Crystal & Symmetry & Case & Method & Remark & Substitutional energy [eV] \\
\hline
Ga6As5Sb & R3 & Si substituting for Ga (site 3 of 4), 1 in 12 & PBE+D3(BJ) & doubtful: it includes the strain energy of another functional's geometry & 1.5 \\